First-principles data

transition-state theory on r2SCAN+rVV10 predicts that the reaction O-H* + MoO2Cl2 → O-MoO2Cl* + HCl at a full inhibitor layer of (dimethylamino)trimethylsilane (bound by SiMe3(NMe2) + H* → SiC3H9* + C2H7N; 3.1 per nm²), less one molecule per cell, on hydroxylated monoclinic HfO2(-111) surface with 2.3 terminal and 2.3 bridging OH groups per nm² (1.31 nm² cell, gas at 10 Pa) (remark: not checked against measurements; a lower path may exist; from a constrained structure, not a true saddle; the reference layer relaxed to a lower form; the top may be a constrained point on the way into the layer; with estimated vibrations) has a Arrhenius activation energy of the reaction from the adsorbed state (400 °C) of 1.94 eV, a log10 of the prefactor of the reaction from the adsorbed state in s⁻¹ (400 °C) of 12.8, a log10 of the rate constant of the reaction from the adsorbed state in s⁻¹ (400 °C) of -1.7, a log10 of the reverse rate constant in s⁻¹ (400 °C) of 4.8 and a log10 of the reaction probability per collision (400 °C) of -4.3.

transition-state theory on HSE06-D3(BJ)//r2SCAN+rVV10 gives the reaction RuO4 → RuO4 (which only trades O with the surface, and is left with no bond to it) on Cl-terminated α-cristobalite SiO2(101) (4.9 Cl/nm²) (1.63 nm² cell, gas at 10 Pa) (remark: r2SCAN+rVV10 missed its lab check on sticking probabilities; a product has no bond to the surface, and might desorb; its electronic state is in doubt; other bonds change too; with estimated vibrations) a log10 of the net rate per site in s⁻¹, ignoring competing reactions (150 °C) of -30.2, a log10 of the net rate per site in s⁻¹, ignoring competing reactions (250 °C) of -24.4, a log10 of the net rate per site in s⁻¹, ignoring competing reactions (350 °C) of -20.4 and a log10 of the net rate per site in s⁻¹, ignoring competing reactions (450 °C) of -17.5.

transition-state theory on rev-vdW-DF2//r2SCAN+rVV10 gives the reaction Ru(tmm)(CO)3 → C7H5O3Ru* + H* (by C-H scission; Ru(tmm)(CO)3 = tricarbonyl(trimethylenemethane)ruthenium) at a full inhibitor layer of butyltrihydroxysilane (bound by Si(nBu)(OH)3 → SiC4H11O3* + ½ H2; 5.1 per nm²), less one molecule per cell, on clean (0001) surface of ruthenium (1.57 nm² cell, gas at 10 Pa) (remark: not checked against measurements; an unconfirmed saddle; assumes that the H is carried off; the reference layer relaxed to a lower form; with estimated vibrations) a log10 of the net rate per site in s⁻¹, ignoring competing reactions (150 °C) of -14.1, a log10 of the net rate per site in s⁻¹, ignoring competing reactions (250 °C) of -11.7 and a log10 of the net rate per site in s⁻¹, ignoring competing reactions (350 °C) of -10.0.

transition-state theory on rev-vdW-DF2//r2SCAN+rVV10 gives HfCl4 adsorbed on a full inhibitor layer of (3-aminopropyl)triethoxysilane (bound by APTES → SiC7H18NO2* + C2H5O*; 1.3 per nm²) on clean (110) surface of tungsten (1.48 nm² cell) (remark: not checked against measurements; the adsorbed precursor has a lower state, perhaps behind a barrier; the reference layer relaxed to a lower form; with estimated vibrations) a log10 of the rate constant of molecular desorption in s⁻¹ (150 °C) of 12.4.

optB88-vdW//r2SCAN+rVV10 gives the reaction Mn(EtCp)2 → C14H17Mn* + H* (by C-H scission, on the surface's metal atoms; Mn(EtCp)2 = bis(ethylcyclopentadienyl)manganese) on clean TiN(100) (1.16 nm² cell) (remark: r2SCAN+rVV10 missed its lab check on barriers; crowded by its periodic images; the gas's spin state is unsure) a transition-state energy (relative to the separated reactants) of -2.15 eV.

transition-state theory on r2SCAN+rVV10 gives the reaction [C6H6N]* + Ru(acac)2(CO)2 → acac* + [C6H6N]Ru(acac)(CO)2 (Ru(acac)2(CO)2 = bis(acetylacetonato)dicarbonylruthenium) at a full inhibitor layer of aniline (bound by aniline → C6H6N* + ½ H2; 5.4 per nm²) on bare Cu(111) (1.48 nm² cell, gas at 10 Pa) (remark: not checked against measurements; a surface atom is drawn up, over an unknown barrier; from a constrained structure, not a true saddle; with estimated vibrations) a Arrhenius activation energy of the reaction from the adsorbed state (250 °C) of 3.23 eV, a log10 of the prefactor of the reaction from the adsorbed state in s⁻¹ (250 °C) of 12.8, a log10 of the rate constant of the reaction from the adsorbed state in s⁻¹ (250 °C) of -18.2 and a log10 of the reaction probability per collision (250 °C) of -33.0.

transition-state theory on rev-vdW-DF2//r2SCAN+rVV10 gives the reaction F* + Hf(NEtMe)4 → NEtMe* + HfF(NEtMe)3 (Hf(NEtMe)4 = tetrakis(ethylmethylamido)hafnium) on fluorine-functionalized amorphous Al2O3 at a coverage of 7.2 F/nm² (2.22 nm² cell, gas at 10 Pa) (remark: this method missed its lab check on sticking probabilities; a lower path may exist; includes a rearrangement of the surface; one patch of a glass that a learned potential made; the saddle may be that of another motion; the slab has a lower form; with estimated vibrations) a log10 of the net rate per site in s⁻¹, ignoring competing reactions (150 °C) of -17.3, a log10 of the net rate per site in s⁻¹, ignoring competing reactions (250 °C) of -11.6, a log10 of the net rate per site in s⁻¹, ignoring competing reactions (350 °C) of -8.5 and a log10 of the net rate per site in s⁻¹, ignoring competing reactions (450 °C) of -8.3.

transition-state theory on r2SCAN+rVV10 gives the reaction Mo(cht)(CO)2* + H2 → Mo(cht)(CO)2(H2) (which leaves the surface) on β-Si3N4(0001) with 6.0 OH and 6.0 NH per nm², carrying the product of Mo(cht)(CO)3 → Mo(cht)(CO)2* + CO (1.50 nm² cell, gas at 10 Pa) (remark: not checked against measurements; the precursor's own reaction is doubtful; the slab has a lower form) a log10 of the net rate per site in s⁻¹, ignoring competing reactions (150 °C) of -3.9, a log10 of the net rate per site in s⁻¹, ignoring competing reactions (250 °C) of -2.4, a log10 of the net rate per site in s⁻¹, ignoring competing reactions (350 °C) of -1.4 and a log10 of the net rate per site in s⁻¹, ignoring competing reactions (450 °C) of -0.7.